First-principles data

Pt(CH3) adsorbed on Pt(111) by rev-vdW-DF2 → shortest bond from adsorbate Pt to surface Pt 2.56 Å, intramolecular Pt–C bond length of the adsorbed species 2.01 Å, intramolecular C–H bond length of the adsorbed species 1.10 Å